When Y₃PtIn₃Sn₂(101̄0) surface (P6̄2m, hexagonal) (t_film = 19.5 Å) is calculated with DFT (PBEsol), the density of states within about 0.2 eV of the Fermi level is 0.429 states/eV per atom.
When a neutral O monovacancy (site 2 of 2) in Ba₅LaO₆ (C2/m, monoclinic) (simulation box of 36 atoms) is calculated with DFT (PBEsol), the density of states within about 0.4 eV of the Fermi level is 0.285 states/eV per atom.
We ran EAM (force field) on FePt4Ni7 (P-1) and found that its shear modulus (Hill average) is 58.00 GPa, its Young's modulus (Hill average) is 158.6 GPa, its Poisson's ratio (Hill average) is 0.367, its longitudinal speed of sound in a polycrystal is 4.353 km/s, its transverse speed of sound in a polycrystal is 1.996 km/s and its elastic Debye temperature is 293.7 K.
We ran HSE06 hybrid DFT on a neutral Ta vacancy in Ta3W2Mo3 (R-3m) (32-atom cell, from the pure elements) (remark: doubtful: it includes the strain energy of another functional's geometry) and found that its formation energy is 5.58 eV.